Formula; Space group; Functional; Remark; Heat of formation [eV per atom]
PtGeS₂Se; C2/m, no. 12; LDA; doubtful: it includes the strain energy of another functional's geometry; -0.38